Crystal & Space group & Functional & ΔH$_{mix}$ relative to NbAgCo$_4$ (F-43m) and NbAgNi$_4$ (F-43m) [meV/atom] & ν$_{VRH}$ & Polycrystalline P-wave velocity [km/s] & S-wave velocity of the polycrystalline material [km/s] & θ$_D$ from the mean sound velocity [K] \\
\hline
NbAgCo$_3$Ni & R3m & GGA-PBEsol & 6.085 & 0.297 & 6.007 & 3.229 & 466.1 \\